Computed values

## V-Al compound V2Al [I4/mmm]
vdW-DF-cx results
N(E) within ~0.4 eV of EF: 0.991 states/eV per atom

## Ca-Ga-Al compound CaGa2Al [Pnma], neutral Ga self-interstitial, simulation box of 32 atoms
optPBE-vdW results
N(E) within ~0.4 eV of EF: 0.266 states/eV per atom

## Au-Ag-In compound Au3Ag12In [P4/mmm]
PBEsol results
N(E) within ~0.4 eV of EF: 0.272 states/eV per atom

## manganese iron germanide (Mn4FeGe3) [P-31m], neutral Fe on the Ge site, simulation box of 32 atoms
AM05 results
N(E) within ~0.4 eV of EF: 0.703 states/eV per atom
spin polarization near the Fermi level: -32.06 %
net spin magnetization integrated over the cell: 57 Bohr magnetons
largest local spin magnetic moment μ_spin: 3.331 Bohr magnetons

## Ta4V2C3 [P3m1], neutral V interstitial, 36-atom cell
r2SCAN results
N(E) within ~0.4 eV of EF: 0.402 states/eV per atom

## HfS2Se2Ta [P3m1], Te dopant on a S site (next to 3 Hf), site fraction 1/8
rev-vdW-DF2 results
N(E) within ~0.4 eV of EF: 0.355 states/eV per atom

## BiIn2Sb3Te9 [P1], neutral Te vacancy (site 7 of 9), simulation box of 30 atoms
LDA results
N(E) within ~0.4 eV of EF: 0.333 states/eV per atom

## α-Br8Nb3
r2SCAN+D3(BJ)-ATM results
N(E) within ~0.4 eV of EF: 0.254 states/eV per atom

## hafnium nickel telluride (Hf6NiTe2) [P31m], P dopant on a Te site, site fraction 1/6
optB88-vdW results
N(E) within ~0.4 eV of EF: 0.633 states/eV per atom

## zirconium silver selenide (Zr2AgSe4) [I41/amd], Hf dopant on a Zr site, site fraction 1/8
HSE06 results
N(E) within ~0.4 eV of EF: 0.366 states/eV per atom

## titanium zinc carbide (Ti3ZnC) [R-3m]
PBEsol results
N(E) within ~0.4 eV of EF: 0.599 states/eV per atom

## Rh-Pt-Ag compound RhPtAg [P4/nmm]
r2SCAN+rVV10 results
N(E) within ~0.4 eV of EF: 0.899 states/eV per atom

## rock-salt ScSe, In dopant on a Sc site, site fraction 1/16
HSE06 results
N(E) within ~0.4 eV of EF: 0.425 states/eV per atom

## NbO-type MoN, F dopant on a N site, site fraction 1/12
PBEsol results
N(E) within ~0.4 eV of EF: 0.402 states/eV per atom

## Ir-Ag-Cu compound IrAgCu6 [P4/mmm], neutral Cu vacancy (next to 2 Ag, 8 Cu and 2 Ir), simulation box of 32 atoms
HSE06 results
N(E) within ~0.4 eV of EF: 0.323 states/eV per atom

## iron telluride (Fe3Te4) [R-3]
LDA results
N(E) within ~0.4 eV of EF: 0.863 states/eV per atom
spin polarization near the Fermi level: 5.61 %
largest local spin magnetic moment μ_spin: 1.857 Bohr magnetons

## Hf2Ta2C3 [P-1], neutral Ta-on-Hf antisite, 35-atom cell
rev-vdW-DF2 results
N(E) within ~0.4 eV of EF: 0.294 states/eV per atom

## Ag6Sn5 [C2/m]
r2SCAN+SOC results
N(E) within ~0.4 eV of EF: 0.341 states/eV per atom

## Pd-Ag compound Pd4Ag [R-3m], neutral Ag vacancy, simulation box of 35 atoms
MS0 results
N(E) within ~0.4 eV of EF: 1.376 states/eV per atom

## γ-O5Ti3
HSE12s results
N(E) within ~0.4 eV of EF: 0.106 states/eV per atom

## CaC2-type C2Y, Br dopant on a C site, site fraction 1/16
HISS results
N(E) within ~0.4 eV of EF: 0.196 states/eV per atom

## cobalt boride (Co2B) [I4/mcm], vanadium dopant on a Co site, dopant: V, 6.25%
OFR2 results
N(E) within ~0.4 eV of EF: 0.896 states/eV per atom
spin polarization near the Fermi level: -43.34 %
net spin magnetization integrated over the cell: 14.99 Bohr magnetons
largest local spin magnetic moment μ_spin: 1.339 Bohr magnetons

## Au-Cu compound Au3Cu5 [Cmmm], neutral Cu on the Au site (next to 4 Au and 8 Cu), simulation box of 32 atoms
PBEsol results
N(E) within ~0.4 eV of EF: 0.282 states/eV per atom

## MoSSe3Ta [P3m1], Sb dopant on a S site (next to 3 Mo), site fraction 1/6
r2SCAN+D3(BJ) results
N(E) within ~0.4 eV of EF: 0.471 states/eV per atom

## Cu3SbTe4 [I-42m], Ag dopant on a Cu site (site 2 of 2), site fraction 1/12
r2SCAN+SOC results
N(E) within ~0.4 eV of EF: 0.345 states/eV per atom

## Ca5Ge3O [Fmmm], Si dopant on a Ge site (8-fold site), site fraction 1/12
LDA results
N(E) within ~0.4 eV of EF: 0.543 states/eV per atom

## strontium tantalum titanium oxide (Sr4TaTi3O12) [Im-3m]
r2SCAN results
N(E) within ~0.4 eV of EF: 0.172 states/eV per atom

## niobium tungsten aluminum carbide (NbWAlC) [P-3m1], neutral Al on the Nb site, simulation box of 32 atoms
optB88-vdW results
N(E) within ~0.4 eV of EF: 0.421 states/eV per atom

## Y-Zn compound Y3Zn [P4/mmm], Cd dopant on a Zn site, site fraction 1/8
r2SCAN+SOC results
N(E) within ~0.4 eV of EF: 1.222 states/eV per atom

## titanium vanadium nitride (Ti5VN3) [Cmmm], Cr dopant on a vanadium site, site fraction 1/4
r2SCAN results
remark: doubtful: the cells may be in different spin or electronic states, so their differences needn't come from the stated change
N(E) within ~0.4 eV of EF: 0.495 states/eV per atom
net spin magnetization integrated over the cell: 2.849 Bohr magnetons

## Sc5Ge2Te2 [Cmce], neutral Te vacancy, 36-atom cell
HSE06 results
N(E) within ~0.4 eV of EF: 0.690 states/eV per atom

## titanium molybdenum germanide (Ti4Mo2Ge5) [C2/c], Al dopant on a Ge site (next to 2 Ge, 4 Mo and 5 Ti), site fraction 1/20
HSE06 results
N(E) within ~0.4 eV of EF: 0.405 states/eV per atom